Au4Al in I4/m, neutral Al-on-Au antisite, 25-atom cell / r²SCAN / DOS within ~0.4 eV of EF 0.251 states/eV per atom
CdCo3N in Pm-3m, #221 / LDA (VWN) / DOS within ~0.4 eV of EF 1.175 states/eV per atom / spin polarization near the Fermi level -31.80 % / largest single-site spin moment (m_max) 0.862 μB
Sn3Te4 in R-3m, #166 / MS2 / DOS within ~0.4 eV of EF 0.524 states/eV per atom
NiAs-type CuSn in P63/mmc, #194, point defect Sc_Sn, 1 in 16 / GGA-PBEsol / DOS within ~0.4 eV of EF 0.357 states/eV per atom
InAl2Cu3Y3 in Amm2, #38 / GGA-PBEsol / DOS within ~0.4 eV of EF 0.527 states/eV per atom
Zn3AuPt2Y3 in P31m, #157, point defect Ni_Pt, 1 in 6 / AM05 / DOS within ~0.4 eV of EF 0.657 states/eV per atom
hafnium dodecaboride in Fm-3m, #225, point defect C_B, 8.33% C / DFT-LDA / DOS within ~0.4 eV of EF 0.117 states/eV per atom
L21 InAg2Sc / SG4 (remark: doubtful) / DOS within ~0.4 eV of EF 0.455 states/eV per atom
Ga3ZnAg4Ca2 in C222, #21 / GGA-PBEsol / DOS within ~0.4 eV of EF 0.462 states/eV per atom
NiCoFe2 in P-6m2, #187 / BEEF-vdW / DOS within ~0.4 eV of EF 1.355 states/eV per atom / spin polarization near the Fermi level -25.47 % / largest single-site spin moment (m_max) 2.276 μB
Sn2VMoS8 in P3m1, #156, point defect Te_S (site 2 of 8), 1 in 32 / HSE06+D3(BJ) / DOS within ~0.4 eV of EF 0.097 states/eV per atom / total magnetic moment per cell 4.091 μB / largest single-site spin moment (m_max) 1.258 μB
Ni7V in P-6m2, #187, point defect Vac_Ni (q = 0) (site 2 of 3), 24-atom cell / optB86b-vdW / DOS within ~0.4 eV of EF 1.549 states/eV per atom
AlYSi in P31m, #157 / GGA-PBEsol / DOS within ~0.4 eV of EF 0.396 states/eV per atom
Cu3TiS4 in I-42m, #121 / OFR2 / DOS within ~0.4 eV of EF 0.733 states/eV per atom
CuCo2Ru in R3m, #160, point defect Mn_Co (site 4 of 4), 25% Mn / r²SCAN / DOS within ~0.4 eV of EF 0.922 states/eV per atom / spin polarization near the Fermi level -24.40 % / total magnetic moment per cell 9.211 μB / largest single-site spin moment (m_max) 3.486 μB
lanthanum vanadium trioxide in R-3c, #167, point defect Zr_La, 1 in 6 / optPBE-vdW (remark: not the ground state) / DOS within ~0.4 eV of EF 0.439 states/eV per atom / spin polarization near the Fermi level 89.39 % / total magnetic moment per cell 13 μB / largest single-site spin moment (m_max) 2.039 μB